Computed values

a-GaZnO (Ga:Zn = 2:1), O atom (neighbours Ga at 1.87 Å (which has 4 O), Ga at 1.89 Å (4 O), Ga at 1.95 Å (5 O)), non-defective cell, melt-quench realization 4, spectrum broadened by 1 eV, photon energies calibrated using the experimental ZnO peak / r²SCAN with a full core hole (remark: not checked against measurements; a learned potential made the glass) / O K-edge σ_abs at peak 1 of 2: 1.21 Mb / absolute height of the 2nd of 2 peaks in the oxygen K-edge absorption spectrum: 0.95 Mb
a-InGaO (In:Ga = 1:5), O atom (bonded to 1 In and 2 Ga at 1.84 to 2.15 Å), defect-free quenched configuration #3 / r²SCAN with semicore states (remark: such values missed their lab check; a learned potential made the glass) / oxygen-17 quadrupolar coupling C_Q: 5.43 MHz
hydroxylated rutile SnO2(110), with 4.7 terminal OH and 4.7 bridging OH per nm², reaction O-H* + Sn(hmds)2 → O-Sn(hmds)* + SiMe3(NHSiMe3) (first ligand exchange; hmds = bis(trimethylsilyl)amido), 1.29 nm² cell / r²SCAN+rVV10 (remark: crowded by its periodic images; other bonds change too; sensitive to the slab's thickness) / Bader charge of the reacting H atom at the transition state: 0.60 e / Bader charge of the reacting Sn atom at the transition state: 1.48 e / Bader charge of the reacting N atom at the transition state: -2.10 e
4H-SiC [P63mc, #186], Si-site Pd, 4H polytype, charge -2, spin 1, on the hexagonal site of Si, about C3v symmetry, nucleus: Si with 4 C at 1.80 to 1.90 Å, 3.08 Å from the atom with the most spin, mean of 3 alike / r²SCAN on HSE06 geometries (remark: the ground state is unsure; the isotropic part lacks core polarization) / Fermi-contact hyperfine coupling a for silicon-29: -8.59 MHz / anisotropic ²⁹Si hyperfine constant b (A∥ = a + 2b): -0.54 MHz
GaN, Ga–B defect pair (Ga(i)–B(Ga)), charge 0, spin 1/2, about Cs symmetry, nucleus: Ga with 4 N at 1.97 to 2.01 Å, 2.5 Å from the atom with the most spin / DD-PBE0 on HSE06 geometries / nuclear quadrupole coupling constant (NQCC) of gallium-69: 11.7 MHz / integrated spin magnetization in the atom's Voronoi volume: 0.013 electrons
ordered inverse spinel Zn2SnO4 [P4122, #91], Sn-site Ce, atoms exchanged with reservoirs of the pure elements / rev-vdW-DF2 with HSE06 band edges (remark: not checked against measurements) / formation energy (EF = Eg/2): -3.63 eV / most stable charge state with the Fermi level at midgap: 0.00 e
acid ionization of [Ru(C3H4N2)2(H2O)4]³⁺ in water to H⁺ and the conjugate base [Ru(C3H4N2)2(OH)(H2O)3]²⁺, ligand, in any protonation state: imidazole / r²SCAN-D4/SMD//B3LYP-D4 with 12 explicit outer waters (remark: the same calculation in ωB97M-V/SMD missed its lab check; the method's mean absolute error on like measurements is 2.6 log units) / −log Ka at 25 °C: -1.5
amorphous InGaZnO4 of low density (4.75 g/cm³), In atom (bonded to 4 O and 1 H; to 5 O without the defect; 1.93 Å from the defect) at an O vacancy holding one H (charge -1; as H on metal; the missing O was bonded to 3 In; nearest metals In at 1.7 Å, In at 1.7 Å, In at 2.2 Å, Zn at 3.1 Å and Zn at 3.3 Å) / LAK on r²SCAN geometries (remark: such values missed their lab check, which had only other elements; a learned potential made the glass; it may ionize in a larger cell; metals trap two of the electrons, and in HSE06 such forms are almost never as stable as charge +1) / ¹¹⁵In NQCC (C_Q): 208 MHz
zinc blende BN, B-site Zn, spin state with total moment 2 μB for defect charge +1 and 1 μB for defect charge 0 / r²SCAN (remark: one charge would lose its carrier to a band; depends on the cell's size) / offset ΔQ of the potential energy curve minima for charge states +1 and 0: 0.33 amu^½ Å / largest single-atom relaxation between charge states +1 and 0: 0.03 Å
oxygen vacancy in amorphous mixed In–Ga oxide, metal ratio In:Ga = 1:2, realization no. 4 of the 180-atom cell, electron chemical potential at the CBM, atomic reference ½O2 / HSE06 (relaxed in HSE06) (remark: a learned potential made the glass; not checked against measurements) / formation energy at the most stable site in charge state +2: 2.25 eV
AlAs [F-43m, #216], Zn_Al substitutional defect at a 30° Shockley partial with Al core, Burgers vector 1/6⟨112⟩, line along ⟨110⟩, glide plane (111), core structure: glide set, with its core atoms paired along the line, one defect per 16.1 Å of line / r²SCAN / shortest interatomic distance to Zn at the core in charge state +1: 2.37 Å / q_Löwdin(Zn) at the dislocation core, defect charge q = +1: 1.20 e / lowest-energy site to core center distance (q = +1): 0.6 Å / excess Voronoi volume of its most stable site in the clean dislocation core, for charge state +1: 1.9 %
subsurface interstitial F under the Al/Ni-terminated NiAl(110) surface, the most weakly bound atom of an adsorbed layer of 5.7 F atoms/nm² (4 per cell), with the others left on the surface, most stable site 2.15 to 4.3 Å deep / rev-vdW-DF2 (remark: metastable, as a structure with a displaced host atom lies over 1 eV lower) / h_F above the clean-surface top atomic plane: -3.24 Å / F–Al nearest-neighbour distance: 1.86 Å / F–Ni nearest-neighbour distance: 2.03 Å / distance from F to its nearest F neighbor in the adlayer: 5.18 Å / atoms-in-molecules (AIM) charge of fluorine: -1.01 e
unmodified aluminum (111), ordered monolayer of the phosphonic acid C11H26NO3P (R-PO(OH)2 → RPO3H* + ½ H2, R = 11-aminoundecyl), 4.84 molecules/nm², 1 per cell / r²SCAN+rVV10 on rev-vdW-DF2 geometries (remark: not checked against measurements; a thicker slab binds a little more weakly) / reaction energy per molecule relative to the uncoated surface and gas-phase molecules (negative = favorable): -3.45 eV
amorphous In-Ga-Zn oxide (In:Ga:Zn = 1:2:1), O atom (bonded to 1 In, 1 Ga and 1 Zn; 3.72 Å from the defect) at interstitial H (charge -1; as H on metal; nearest metals Ga at 1.7 Å, In at 2.1 Å, Zn at 3.5 Å, Ga at 3.6 Å and Ga at 3.8 Å) / r²SCAN (remark: such values missed their lab check; a learned potential made the glass; usually not the lowest form at this charge; includes a lasting rearrangement of the glass) / oxygen-17 quadrupolar coupling C_Q: 3.72 MHz / quadrupolar asymmetry parameter ηQ: 0.66
hydroxylated monoclinic ZrO2(-111) surface (4.5 bridging OH/nm²), Si atom (bonded to 3 Cl and Si) of intact adsorbed Si2Cl6, adsorbate coverage of 0.75 per nm² / r²SCAN ΔSCF on r²SCAN+rVV10 geometries (remark: not checked against measurements; partly dissociated, with a bond stretched by over 18%; a bond of the surface opens) / Si 2p3/2 binding energy shift relative to Si bonded to 3 Cl and Si in gas-phase Si2Cl6: -2.50 eV / Si 2p3/2 chemical shift in the initial-state approximation, referenced to silicon bonded to 3 Cl and one Si in the free Si2Cl6 molecule: -1.50 eV / relaxation contribution to the Si 2p3/2 chemical shift, referenced to silicon bonded to 3 Cl and one Si in the free Si2Cl6 molecule: -1.00 eV
a-InZnO (In:Zn = 1:1), Zn atom (bonded to 4 O at 1.90 to 2.06 Å) (the highest in coupling of 3 such), defect-free quenched configuration #6 / r²SCAN with semicore states (remark: such values missed their lab check; a learned potential made the glass) / electric quadrupole interaction constant C_Q(⁶⁷Zn): 31.2 MHz